Calculated properties

With r2SCAN, we obtain for MnP2 (Pnnm) a minimum P–P interatomic distance of 2.24 Å and a minimum manganese–phosphorus bond distance d$_{min}$ of 2.30 Å. With r2SCAN+rVV10, we obtain for monoclinic Tl$_{3}$SeF (P2$_{1}$/m) a V/N of 27.4 Å3/atom. Calculations on tetragonal HfNb$_{2}$Re$_{3}$ (P4/mmm) with r2SCAN yield an average Bader charge of Hf of 1.49 e, an average Bader charge of Nb of 1.13 e and an average Bader charge of Re of -1.25 e. Calculations on Sr3Pd4P4 (Pmmm) with r2SCAN yield a R(450 nm) of 36 %, a R(550 nm) of 32 %, a R(633 nm) of 39 % and a R(650 nm) of 39 %.